Simulation summary

| formula | space group | functional | incompressibility [GPa] |
|---|---|---|---|
| cubic HfCu4Zn | F-43m | PET-OMat-S (machine-learned potential) | 132 |